[DFT-PBEsol] Na₃BiSe₄ in I4̄3m: average volume per atom = 25.7 Å³ per atom
[DFT-PBEsol] Ru6Ir in P-3m1, +0.8% biaxial strain in the (10-10) plane: average volume per atom = 13.6 Å³ per atom